Task: estimate the AM05 result for a sheet of Zn4Pb3GeO8 (remark: doubtful: the cell and its end members may not have kept one structure).
Answer: alloy formation energy referenced to the corresponding ZnPbO2 and ZnGeO2 sheets -17.06 meV/atom